Computed values

Q: What does HSE give for a pair made of Al-site Zr and Al-site Ti in wurtzite aluminum nitride (#186) (charge +1, spin 1/2, about Cs symmetry, nucleus: Al with 4 N at 1.87 to 1.90 Å, 3.16 Å from the atom with the most spin, mean of 2 alike) (remark: the isotropic part lacks core polarization)?
A: The principal ²⁷Al hyperfine coupling of smallest magnitude is 8.57 MHz, the intermediate-magnitude principal value of the ²⁷Al hyperfine tensor is 9.01 MHz and the aluminum-27 A-tensor principal value with the largest magnitude is 11.4 MHz.